Compound	System	Theory	Remark	Result
Ti(HBr)(NH2) on the N/Ti-terminated (100) surface of TiN	-	rev-vdW-DF2	some starts fell apart, so it may be short-lived	smallest bond length between Ti of the adsorbate and N of the surface 1.90 Å; nearest-neighbour distance from adsorbate Ti to surface Ti 2.84 Å; smallest bond length between N of the adsorbate and Ti of the surface 2.22 Å; r(Ti–Br) within the adsorbate 2.50 Å; r(Br–H) within the adsorbate 1.69 Å; r(Ti–N) within the adsorbate 2.02 Å
Ti(OMe)4 adsorbed on β-Si3N4(0001) with 6.0 NH2 and 6.0 NH per nm²	molecular adsorbate, areal density 0.67 nm⁻²	r²SCAN+rVV10	-	shortest Ti_ads–N_surf bond distance 2.27 Å; length of the shortest N-H···O H-bond, measured from the surface H atom to the acceptor 2.01 Å; largest Ti-O bond length change, adsorbed minus free molecule 0.064 Å
TiI4 adsorbed on clean cubic TaN(100) (distorted)	molecular adsorbate, areal density 0.65 nm⁻²	vdW-DF2	distant slab atoms move, so it may depend on the cell's size; the thin slab distorts; the surface is metastable, as it has a lower form	shortest Ti_ads–N_surf bond distance 1.92 Å
TiCl4 adsorbed on GaN(10-10), with one NH2 on each top Ga and one H on each top N	coverage 1.01 per nm², intact	r²SCAN+rVV10	-	shortest Ti_ads–N_surf bond distance 2.22 Å; length of the shortest N-H···Cl H-bond, measured from the surface H atom to the acceptor 2.48 Å; largest Ti-Cl bond length change, adsorbed minus free molecule 0.171 Å